{"formula": "cobalt monosilicide", "sg": "Pnma", "lab value": "CoSi (P213): density 6.56 g/cm³ (300 K)", "xc": "DFT (LDA)", "calculated density [g/cm3]": 6.518, "nearest-neighbor distance averaged over all atoms [Å]": 2.241, "a-axis length [Å]": 5.236, "b [Å]": 2.869, "unit-cell parameter c [Å]": 5.904, "mean Co-site bond distance (CN = 10) [Å]": 2.459}
{"formula": "CdZn3O4", "sg": "Cm", "xc": "DFT-PBE", "calculated density [g/cm3]": 5.734, "nearest-neighbor distance averaged over all atoms [Å]": 2.026, "a-axis length [Å]": 12.38, "b [Å]": 3.363, "unit-cell parameter c [Å]": 5.860, "interaxial angle β in the conventional cell [degrees]": 117.8}
{"formula": "aluminium nitride", "sg": "P-6m2", "lab value": "AlN (point group 6mm, P63mc): density 3.26 g/cm³", "xc": "DFT-PBE", "calculated density [g/cm3]": 3.781, "nearest-neighbor distance averaged over all atoms [Å]": 2.086, "a-axis length [Å]": 2.837, "unit-cell parameter c [Å]": 2.583, "minimum distance from Al to any other atom [Å]": 2.086}
{"formula": "HfTa3Nb2N6", "sg": "P3m1", "xc": "DFT-PBEsol", "calculated density [g/cm3]": 12.90, "nearest-neighbor distance averaged over all atoms [Å]": 2.188, "a-axis length [Å]": 3.115, "unit-cell parameter c [Å]": 15.18, "mean Ta-site bond distance (CN = 6) [Å]": 2.188}
{"formula": "PbSrZr2O6", "sg": "Amm2", "xc": "DFT-PBEsol", "calculated density [g/cm3]": 6.641, "nearest-neighbor distance averaged over all atoms [Å]": 2.124, "a-axis length [Å]": 8.257, "b [Å]": 5.839, "unit-cell parameter c [Å]": 5.946, "mean Pb-site bond distance (CN = 12) [Å]": 2.976}
{"formula": "TaAl2", "sg": "Cmmm", "xc": "DFT (LDA)", "calculated density [g/cm3]": 8.378, "nearest-neighbor distance averaged over all atoms [Å]": 2.698, "a-axis length [Å]": 3.881, "b [Å]": 12.20, "unit-cell parameter c [Å]": 3.935, "mean Ta-site bond distance (CN = 12) [Å]": 2.814}
{"formula": "NaSn3", "sg": "Pm-3m", "xc": "DFT-PBEsol", "calculated density [g/cm3]": 6.150, "nearest-neighbor distance averaged over all atoms [Å]": 3.308, "a-axis length [Å]": 4.678, "mean Sn-site bond distance (CN = 12) [Å]": 3.308}
{"formula": "In2Ga3NAs4", "sg": "R3m", "xc": "DFT-PBEsol", "calculated density [g/cm3]": 5.634, "nearest-neighbor distance averaged over all atoms [Å]": 2.341, "a-axis length [Å]": 3.966, "unit-cell parameter c [Å]": 48.86, "mean N-site bond distance (CN = 4) [Å]": 2.250}
{"formula": "TaMoSe2Te2", "sg": "P-6m2", "xc": "PBE+D3(BJ)", "calculated density [g/cm3]": 8.564, "nearest-neighbor distance averaged over all atoms [Å]": 2.665, "a-axis length [Å]": 3.402, "unit-cell parameter c [Å]": 13.35, "mean Ta-site bond distance (CN = 6) [Å]": 2.777}
{"formula": "Ag", "sg": "Im-3m", "lab value": "Ag (phase not stated): density 10.5 g/cm³ (293 K, cubic)", "xc": "DFT-PBE", "calculated density [g/cm3]": 9.939, "nearest-neighbor distance averaged over all atoms [Å]": 2.861, "a-axis length [Å]": 3.303, "minimum distance from Ag to any other atom [Å]": 2.861}
{"formula": "clausthalite (lead monoselenide)", "case": "(001) biaxial strain, ε = +1.6%", "lab value": "unstrained PbSe (NaCl type, Fm-3m): density 8.274 g/cm³ (300 K)", "xc": "DFT-PBE", "calculated density [g/cm3]": 7.706, "nearest-neighbor distance averaged over all atoms [Å]": 3.096, "shortest bond length from Se to its first coordination sphere [Å]": 3.096, "largest Se–ligand distance in the first coordination shell [Å]": 3.156, "strain along the (001) plane normal [%]": -0.339}
{"formula": "AlB2P3", "sg": "P-3m1", "xc": "PBE+D3(BJ)", "calculated density [g/cm3]": 2.587, "nearest-neighbor distance averaged over all atoms [Å]": 2.006, "a-axis length [Å]": 3.227, "unit-cell parameter c [Å]": 20.15, "mean P-site bond distance (CN = 3) [Å]": 2.035}
{"formula": "double perovskite dicesium sodium yttrium hexachloride", "lab value": "a = 10.732 Å (elpasolite (cubic K2NaAlF6 type), powder X-ray diffraction)", "xc": "DFT-PBEsol", "calculated density [g/cm3]": 3.256, "nearest-neighbor distance averaged over all atoms [Å]": 2.845, "a-axis length [Å]": 10.64, "mean Y-site bond distance (CN = 6) [Å]": 2.600}
{"formula": "ordered CdS0.25Se0.5Te0.25", "sg": "C2/m", "xc": "DFT-PBEsol", "calculated density [g/cm3]": 7.005, "nearest-neighbor distance averaged over all atoms [Å]": 2.755, "a-axis length [Å]": 13.32, "b [Å]": 3.967, "unit-cell parameter c [Å]": 6.999, "interaxial angle β in the conventional cell [degrees]": 100.4}
{"formula": "Ga2AlN2Sb", "sg": "P3m1", "xc": "DFT-r2SCAN", "calculated density [g/cm3]": 5.341, "nearest-neighbor distance averaged over all atoms [Å]": 2.070, "a-axis length [Å]": 3.138, "unit-cell parameter c [Å]": 11.53, "mean N-site bond distance (CN = 4) [Å]": 1.935}
{"formula": "ordered Zr0.5Ti0.5S2", "sg": "P-4m2", "xc": "DFT (LDA)", "calculated density [g/cm3]": 4.028, "nearest-neighbor distance averaged over all atoms [Å]": 2.455, "a-axis length [Å]": 4.238, "unit-cell parameter c [Å]": 6.135, "mean S-site bond distance (CN = 2) [Å]": 2.455}